Calculated properties

[rVV10] Hf₄SnS₃Se₇ (P3m1), In_Hf defect (site 2 of 4), 1 of 12 replaced (remark: doubtful): cell spin magnetic moment = 0.222 μ_B, maximum site-projected spin moment = 0.048 μ_B
[mTASK] orthorhombic MgSiN₂ (Pna2₁), Ge_N defect (site 2 of 2), 1 of 16 replaced: cell spin magnetic moment = 0.994 μ_B, maximum site-projected spin moment = 0.377 μ_B